DFT results

tetragonal RhTi2 (I4/mmm), (001) plane strained biaxially by -2.4%; LAK; average volume per atom 16 Å^3/atom
monoclinic BrCl4IK2Th (Cm); HSE; ρ_calc 3.194 g cm⁻³; ⟨d_NN⟩ 2.879 Å; b lattice parameter 7.443 Å; unit-cell parameter c 6.435 Å; angle β between the conventional lattice vectors a and c 102.1 deg; average K-site bond length (first coordination sphere) 3.801 Å
tetragonal AlPd2Pt (P4/mmm), in the unit cell of PtPd2In; r²SCAN (remark: without LO-TO splitting); top zone-centre optical mode 176 cm^-1
Ga2AlSbAs2 (C222); r²SCAN; average distance from As to its 6 nearest neighbors 2.775 Å
orthorhombic Al4Cu2Rh (Cmmm); PET-OMat-S (machine-learned potential); K_0 125 GPa
tetragonal Ag2CuMg (I4/mmm), (110) plane strained biaxially by -1.2%; EAM (force field); lowest optical-branch frequency at the BZ center (negative for an imaginary mode) 114.2 cm^-1
alpha-cristobalite O2Si, (001) plane strained biaxially by +0.5%; non-SCC DFTB (tight binding); E(ε) − E(0) 0.148 meV/atom; avg. in-plane stress (+ = tension) 0.351 GPa
monoclinic Al3BN2P2 (Cm); r²SCAN; electron effective mass 0.53 m_0